* a-In–Ga–Zn–O with cation ratio In:Ga:Zn = 3:1:2, O atom (bonded to 3 In and 1 Ga; to 2 In and 1 Ga without the defect; 2.72 Å from the defect) at an O vacancy holding one H (charge +1; as H on metal; the missing O was bonded to 4 In; nearest metals In at 2.0 Å, In at 2.3 Å, In at 2.4 Å, In at 2.4 Å and In at 3.4 Å): r²SCAN (remark: not checked against measurements; a learned potential made the glass; the structure isn't a minimum in HSE06; includes a lasting rearrangement of the glass; without the cell's charged background, about 0.2 eV higher per unit of positive charge; with the core hole its sign may differ) initial-state O 1s core-level shift (CLS) from the mean O binding energy in the defect-free film 0.65 eV, initial-state chemical shift of the O 1s XPS binding energy from the same atom's defect-free value 0.19 eV
* clean TiN(100) surface, reaction [C4H10N]* + MoCl5 → Cl* + [C4H10N]MoCl4 at a full inhibitor layer of butylamine (bound by BuNH2 → C4H10N* + ½ H2; 5.6 per nm²), supercell area 1.78 nm², p$_{gas}$ = 10 Pa: transition-state theory on rev-vdW-DF2//r²SCAN+rVV10 (remark: not checked against measurements; from a constrained structure, not a true saddle; in the adsorbed product the ligand only bridges to the surface; the top may be a constrained point on the way into the layer; with estimated vibrations) log10 of the back-reaction rate constant in s⁻¹ at 400 °C 6.0
* methylated amorphous SiO2 (a model of SiOCH), with 2.8 Si-CH3 and 1.4 OH per nm², reaction Mo(cht)(CO)3 → Mo(cht)(CO)2* + CO (Mo(cht)(CO)3 = tricarbonyl(cycloheptatriene)molybdenum), 1.45 nm² cell: HSE06-D3(BJ)//r²SCAN+rVV10 (remark: r2SCAN+rVV10 missed its lab check on barriers; one patch of a glass that a learned potential made; the slab may have a lower form) surface reaction barrier starting from the adsorbed state 1.79 eV, ΔE$_{TS}$ (vs. separated reactants) 0.89 eV
* Al(C$_{2}$H$_{5}$)$_{2}$Cl* → Al(C$_{2}$H$_{5}$)$_{2}$* + Cl* on the Al-terminated RuAl(100) surface: harmonic transition-state theory on rev-vdW-DF2 (remark: this method missed its lab check on barriers; the saddle has no imaginary mode on a rigid slab) log10 of the forward rate constant in s⁻¹ at 200 °C 7.6, log10 of the forward rate constant in s⁻¹ at 300 °C 8.6, log10 of the forward rate constant in s⁻¹ at 400 °C 9.3, log10 of the reverse reaction rate per site in s⁻¹ at unit coverages and 300 °C 12.2, log10 of the fraction of gas-phase collisions with the surface that lead to reaction at 300 °C 0.0
* Si(001)-2×1 with all other surface sites capped by Cl, band of the Se-H stretch of SeH bonded to Si (one mode per cell) at the reacting site after the step H2Se(g) → SeH* + H* (at the two atoms of one dimer (bare Si and bare Si)), lateral cell size 2.4 nm²: GGA-PBEsol (remark: not checked against measurements; the product may have lower forms) infrared intensity I$_{⊥}$ (per cell, field perpendicular to the surface plane) 0.0 km/mol
* Al(CH$_{3}$)$_{3}$Br* → Al(CH$_{3}$)$_{3}$* + Br* on the Al-terminated Al$_{3}$Ta(110) surface: harmonic transition-state theory on rev-vdW-DF2 (remark: this method missed its lab check on barriers; only an estimate, as no saddle converged) log10 of the forward rate constant in s⁻¹ at 200 °C 10.9, log10 of the forward rate constant in s⁻¹ at 300 °C 11.4, log10 of the forward rate constant in s⁻¹ at 400 °C 11.8, log10 of the reverse reaction rate per site in s⁻¹ at unit coverages and 300 °C 8.5
* CH$_{3}$CH$_{2}$OH* + Cl* → CH$_{3}$CH$_{2}$O* + HCl* on Ni(111): RPBE//rev-vdW-DF2 (remark: not checked against measurements) reaction energy for separately adsorbed reactants and products 1.06 eV
* a Si dangling bond (backed by two C and one N) near the interface of nitrided SiO2 on 4H-SiC(11-20), 0.6 Å into the 4H-SiC from interface 1, total charge 0, reaction: Si-F + H2O → Si-OH + HF: HISS (remark: one path at one site in one model; an end point may not be fully relaxed; the path dips below its start; the reactants have a lower arrangement; not checked against measurements) energy of reaction (final minus initial state) 0.79 eV
* aminated monoclinic HfO2(001), with 3.8 bridging NH2 and 3.8 bridging OH per nm², etch step *Hf + *OH + HF(g) → *Hf-F + H2O(g) (HF turning OH into H2O), 1.06 nm² cell: r²SCAN+rVV10 (remark: the surface is metastable, as it has a lower form) r(Hf-F) at the TS, bond formed 2.38 Å, r(O-H) at the TS, bond formed 1.23 Å, r(F-H) at the TS, bond broken 1.11 Å, O-Hf interatomic distance at the saddle point, shorter of two bonds the reaction breaks 2.15 Å, O–Hf distance at the saddle point, longer of two bonds broken by the reaction 2.39 Å, minimum possible magnitude of the TS imaginary frequency 143 cm^-1
* SrCa$_{2}$In$_{2}$Ge (No. 63), r2SCAN-optimized geometry with lattice parameters a < b < c: LAK + Boltzmann transport with a constant mean free path (remark: the same calculation in r2SCAN missed its lab check; so anisotropic that a polycrystal's value can lie far from the mean) initial slope dρ_H/dB of the ordinary Hall resistivity for B ∥ a at 295 K (negative if electron-like) 54.8 ×10⁻¹⁰ m³/C, ordinary R$_{H}$ at 295 K (H ∥ b, low-field limit, negative if electron-like) -3.31 ×10⁻¹⁰ m³/C, ordinary Hall coefficient R$_{0}$ in the low-field limit (T = 295 K, H ∥ c, negative for electrons) -6.86 ×10⁻¹⁰ m³/C, ordinary ⟨R$_{H}$⟩ (295 K, B → 0, orientation average) 14.9 ×10⁻¹⁰ m³/C
* a-Si$_{3}$N$_{4}$ surface bearing 4.3 NH$_{2}$ groups and 4.3 NH groups per nm², reaction [C2F3O2]* + HfCp(NMe2)3 → NMe2* + [C2F3O2]Hf(C5H5)(NMe2)2 (HfCp(NMe2)3 = (cyclopentadienyl)tris(dimethylamido)hafnium) at a full inhibitor layer of CF3COOH (bound by CF3COOH + NH2* → C2O2F3* + NH3; 3.4 per nm²), lateral cell area: 1.16 nm²: HSE06-D3(BJ)//r²SCAN+rVV10 (remark: not checked against measurements; a higher saddle may lie on the way; its edge-sharing tetrahedra may be unusually reactive; one patch of a glass that a learned potential made; the slab has a lower form) ΔE$_{TS}$ (vs. separated reactants) 2.61 eV, surface reaction barrier starting from the adsorbed state 3.21 eV
* pristine molybdenum (110) substrate, N atom (bonded to 2 C and Si, and to Mo of the surface) of intact adsorbed SiMe3(NEt2), θ = 0.89 nm⁻²: RPBE ΔSCF on r²SCAN+rVV10 geometries (remark: its lab check passed, but had no case like this) N 1s core-level binding energy (CLBE, Fermi-level reference, aligned to one measured peak) 399.32 eV
* gas-phase dissociation ZnEt(NMe2) → Zn(NMe2) + C2H5: ωB97M-V//ωB97X-D3(BJ) (remark: not checked against measurements) bond dissociation energy at 0 K 2.99 eV
* gas-phase dissociative ionization e⁻ + W(C2Me2)(CO)4 → W(CO)4 + MeC≡CMe⁺ + 2 e⁻, C2Me2: 2-butyne: r²SCAN-D4//ωB97X-D3(BJ) (remark: not checked against measurements) thermochemical threshold at 0 K 11.46 eV
* 4H-SiC (P63mc), Zn on Si's site, 4H polytype, charge 0, spin 1, on the hexagonal site of Si, about Cs symmetry, nucleus: C with 3 Si at 1.85 to 1.87 Å and 1 Zn at 2.12 Å, with the most spin: HSE ¹³C Fermi contact term a 21.3 MHz, anisotropic ¹³C HFC A$_{aniso}$ (A∥ = A$_{iso}$ + 2A_aniso) 20.2 MHz, spin density integrated over the atom's Voronoi cell 0.441 electrons, l = 0 projected spin population in the atom's PAW sphere 0.014 electrons, PAW-sphere p spin population of the atom 0.237 electrons
* α-alumina (No. 167), H–Ge complex (H$_{i}$–Ge$_{Al}$), charge -1, spin 1/2, about C3 symmetry, nucleus: Al with 6 O at 1.80 to 1.99 Å, 3.83 Å from the atom with the most spin, mean of 3 alike: PBEsol on HSE06 geometries ²⁷Al quadrupolar coupling constant -4.52 MHz, spin density integrated over the atom's Voronoi cell 0.002 electrons